Simulation summary

Task: estimate the PBEsol on r2SCAN+rVV10 geometries result for the 8-formula-unit perovskite SrZrO3 cell containing 2 N in place of O and 1 vacant O site (lowest arrangement found, stress-free, space group P1, pseudocubic axes a ≤ b ≤ c) (remark: not checked against measurements).
Answer: average BEC of Sr along a 2.44 e, average Born dynamical charge of Sr along b 2.49 e, mean cc component of the Born effective charge tensor of Sr 2.53 e, average BEC of Zr along a 5.67 e, average Born dynamical charge of Zr along b 5.33 e and mean cc component of the Born effective charge tensor of Zr 5.84 e

Q: What does DD-PBE0 give for F on O's site in amorphous Ga-Zn oxide (Ga:Zn = 1:1) (at an O site originally bonded to Ga at 1.85 Å, Ga at 1.89 Å, Zn at 2.12 Å, Zn at 2.25 Å) (remark: a learned potential made the glass; not checked against measurements; one site in one model)?
A: The (+/-) transition level below the conduction band is 0.29 eV.

Q: What does PBEsol give for rutile-phase TiO2 containing 2 Y and 1 W in place of Ti atoms per 16 formula units (lowest arrangement found, stress-free, space group P1, the ideal rutile cell's axes a ≤ b, single domain at 0 K and fixed strain) (remark: the same calculation in r2SCAN+rVV10 missed its lab check; the rutile cell can't hold a distortion that may lower it; the cell is polar, so this may be a frozen ferroelectric's response; undoped rutile TiO2 comes out much too soft)?
A: The isotropic average of the static dielectric tensor is 145, the ε_s along a is 140, the total (electronic + ionic) dielectric constant along b is 153 and the static dielectric constant along c is 141.

Q: What does r2SCAN+rVV10 give for an N atom (bonded to H and 2 Si; donating an H bond to O) of intact adsorbed SiMe3(NHSiMe3) on pristine (001) facet of m-HfO2 (coverage 0.95 per nm²) (remark: the surface is metastable, as it has a lower form; at best metastable, as a reacted form is lower; a bond of the surface opens)?
A: The bond distance R(N–H) is 1.03 angstrom, the distance from N to its nearest bonded Si neighbour is 1.72 angstrom, the d_max(N–Si) is 1.75 angstrom, the H···O distance of the donated hydrogen bond is 1.87 angstrom and the height above the topmost non-hydrogen atom of the adsorbate-free surface is 2.2 angstrom.

Task: estimate the optB86b-vdW on r2SCAN geometries result for vacancy-mediated titanium diffusion in B2Hf (space group P6/mmm, no. 191) (on Hf's site, paired with a vacancy of Hf) (remark: the same calculation in r2SCAN missed its lab check; may not be converged with the cell's size).
Answer: extrinsic diffusion activation energy (fixed vacancy concentration) 6.19 eV

Task: estimate the r2SCAN result for an In atom (bonded to 6 O; 2.77 Å from the defect) at an O vacancy with one H 4.2 Å away (charge -1; as H on metal; the missing O was bonded to 2 In and 2 Ga; the metals nearest to the vacant site are In at 1.6 Å, Zn at 1.8 Å, Ga at 1.9 Å, Ga at 3.1 Å and Ga at 3.6 Å) in In-Ga-Zn oxide (amorphous, 2:3:1 metal atomic ratio) (remark: not checked against measurements; a learned potential made the glass; it may ionize in a larger cell; metals trap two of the electrons, and in HSE06 such forms are almost never as stable as charge +1; without the cell's charged background, about 0.2 eV higher per unit of positive charge; with the core hole its sign may differ).
Answer: ΔE_B(In 1s, initial state) with respect to the pristine-film In average 0.05 eV and In 1s binding energy shift in the initial-state approximation, relative to the same atom without the defect 0.16 eV

Q: What does HSE06 give for the complex formed by a magnesium-on-silicon substitution and a hafnium-on-silicon substitution in β-N4Si3 (charge -1, spin 1/2, about Cs symmetry, nucleus: Mg with 4 N at 1.90 to 2.01 Å, part of the defect, 2.01 Å from the atom with the most spin) (remark: the sign means little, as η is near 1)?
A: The ²⁵Mg NQCC is 13.7 MHz and the η is 0.98.

Q: What does harmonic transition-state theory on RPBE//rev-vdW-DF2 give for the reaction CH3NC(CH3)NCH* → CH3NC(CH3)NC* + H* on Co(0001)?
A: The log₁₀ of the forward rate constant k_f (s⁻¹) at 200 °C is -1.4, the log₁₀ of the forward rate constant k_f (s⁻¹) at 300 °C is 0.9, the log₁₀ of the forward rate constant k_f (s⁻¹) at 400 °C is 2.6 and the log10 k_b (s⁻¹ per site, unit coverages) at 300 °C is -3.1.

Q: What does PBE0-D3(BJ)/SMD//B3LYP-D4 give for neutral Ge–O bond hydrolysis in Ge(OH)3–OGe(OH)3 (GeO2 cluster model) in water (6 further explicit waters, in pure water, associative path) (remark: this method missed its lab check)?
A: The Δ‡G at 25 °C (greatest increase from the reactants or any preceding local minimum) is 39.8 kJ/mol and the log10(k_Eyring/s⁻¹) per bond at 25 °C in pure water is 5.8.

Q: What does PBEsol give for the band of the in-plane vibration of H bonded to three Rh (one mode per cell) at the reacting site before the step C5H5* + H* → CpH (earlier: CpH dissociates at a bond to H) on bare Rh(111) (1.0 nm² cell) (remark: such values missed their lab check in r2SCAN+rVV10)?
A: The harmonic vibrational frequency is 799 1/cm.

Task: estimate the LAK on r2SCAN geometries result for an In atom (neighbours O at 2.04, 2.15, 2.17, 2.21 and 2.27 Å; nearest metal Ga at 2.97 Å; 2.4 Å from the defect) at an O vacancy (charge +2; the missing O was bonded to 2 In and 1 Ga; nearest metals In at 2.3 Å, Ga at 2.3 Å, In at 2.4 Å, Ga at 3.2 Å and In at 3.4 Å) in In-Ga-O in the amorphous phase (In:Ga at. ratio 3:1) (remark: such values missed their lab check, which had only other elements; a learned potential made the glass; includes a lasting rearrangement of the glass).
Answer: ¹¹⁵In NQCC (C_Q) 341 MHz and quadrupole asymmetry parameter η 0.57

Q: What does r2SCAN-D4//ωB97X-D3(BJ) give for the gas-phase dissociative ionization e⁻ + SbH2(NEt2) → SbH2 + NEt2⁺ (rearranged) + 2 e⁻ (remark: not checked against measurements)?
A: The E_th (thermochemical, 0 K) is 6.99 eV.